Calculated properties

formula  space group  functional  result
Nb2H  C222, #21  r²SCAN+rVV10  density 7.98 g/cm³; energy above competing phases 11 meV/atom; cohesive energy 5.49 eV/atom; states at Fermi level 0.57 per eV per atom
TaNaN2  R-3m, #166  r²SCAN  density 8.10 g/cm³; energy above competing phases -166 meV/atom; cohesive energy 5.77 eV/atom